Simulation summary

| formula | symmetry | theory | interband ε2 (3 eV) | interband ε2 (5 eV) |
|---|---|---|---|---|
| MgAg2In | P63/mmc | r2SCAN | 15 | 2.2 |